DFT results

Calculations on Ge at the Al position in Cu₂InAlO₄ (P-1, #2) (1/4 substitution) with PBE yield a cell length a of 3.113 Å, a unit-cell parameter b of 5.549 Å, a unit-cell edge length c of 6.069 Å, an average bond length at the dopant site (6 nearest neighbors) of 2.001 Å and an atomic volume change ΔΩ/Ω0 of 2.300 %.